rutile TiO2, (100) film strained 50% of the way to the lattice of IrO2, space group Pnn2, the ideal rutile cell's axes, single domain at 0 K and fixed strain by r2SCAN+rVV10 with PBEsol's Born charges and ε∞ (remark: this method missed its lab check; functionals give different space groups; the cell is polar, so this may be a frozen ferroelectric's response; undoped rutile TiO2 comes out much too soft) => out-of-plane εr between E = −1 and +1 MV/cm 220, out-of-plane polarization change ΔP⊥ under an applied field of 1 MV/cm 19.36 μC/cm2, energy density ∫E dP on charging to 1 MV/cm along the surface normal 10.66 J/cm³
rutile TiO2–GeO2 with (001) superlattice ordering, P21/c, 2:1 cation planes per period, zero-stress geometry, ideal rutile frame with a ≤ b, monodomain, fixed strain, 0 K by r2SCAN+rVV10 with PBEsol's Born charges and ε∞ (remark: this method missed its lab check; undoped rutile TiO2 comes out much too soft) => relative permittivity perpendicular to the layers, evaluated between ±1 MV/cm 54.3, field-induced out-of-plane polarization at 1 MV/cm 4.72 μC/cm2, stored energy density at an out-of-plane field of 1 MV/cm 2.36 J/cm³